First-principles data

| Compound | Case | Functional | Remark | Bond dissociation energy at 0 K [eV] |
|---|---|---|---|---|
| F atom loss from gas-phase CH2=CF to form CH2C | parent molecule: 1-fluorovinyl radical | CCSD(T)//ωB97X-D3(BJ) | not checked against measurements | 3.83 |
| gas-phase dissociation WO(OMe)2 → W(OMe)2 + O | - | r2SCAN-D4//ωB97X-D3(BJ) | not checked against measurements; a ground state's spin is unsure | 7.82 |
| gas-phase dissociation GaMe2(NEtMe) → GaMe(NEtMe) + CH3 | - | PBE0-D3(BJ)//ωB97X-D3(BJ) | not checked against measurements | 3.17 |
| the gas-phase dissociation Cu(PMe3) → Cu + PMe3 | - | ωB97M-V//ωB97X-D3(BJ) | not checked against measurements | 0.78 |